PBEsol predicts that Cr2Hf3Si4Ti (Amm2, #38) (remark: doubtful: the cell and its end members may not have kept one structure) has an energy of mixing from Hf2CrSi2 and Ti2CrSi2 in the P4/mbm structure of 8.104 meV/atom.